Q: What does r2SCAN on HSE06 geometries give for Mo at an interstitial site in m-hafnia (charge +1, spin 1/2, about C1 symmetry, nucleus: O with 4 Hf at 2.14 to 2.36 Å, 2.82 Å from the atom with the most spin) (remark: in a test radical the isotropic part was over 25% off the all-electron value)?
A: The ¹⁷O isotropic hyperfine coupling constant is -27.9 MHz and the ¹⁷O axial hyperfine parameter b with A∥ = a + 2b is -6.11 MHz.

Task: estimate the r2SCAN on HSE06 geometries result for B at an interstitial site in alpha-quartz silica (charge +2, spin 1/2, about C1 symmetry, nucleus: O with 2 Si at 1.61 to 1.62 Å, 3.14 Å from the atom with the most spin) (remark: this charge is never the stable one; in a test radical the isotropic part was over 25% off the all-electron value).
Answer: ¹⁷O isotropic hyperfine coupling constant -17.7 MHz and ¹⁷O axial hyperfine parameter b with A∥ = a + 2b -2.37 MHz

Task: estimate the r2SCAN on HSE06 geometries result for Zn on Al's site in alpha-Al2O3 [R-3c] (charge +1, spin 1, about C3 symmetry, nucleus: O with 3 Al at 1.90 to 1.99 Å and 1 Zn at 2.08 Å, with the most spin, mean of 3 alike) (remark: in a test radical the isotropic part was over 25% off the all-electron value).
Answer: ¹⁷O isotropic hyperfine coupling constant -21.0 MHz and ¹⁷O axial hyperfine parameter b with A∥ = a + 2b -23.6 MHz